DFT results

- TlGaCl6 in C2: evGW@r2SCAN strong-absorption onset (α = 10 μm⁻¹) 5.564 eV, reflectance at 589 nm 8.699 %, real refractive index (589 nm) 1.837, imaginary part of the refractive index at 589 nm 0.000, real refractive index (193 nm) 2.028, imaginary part of the refractive index at 193 nm 0.528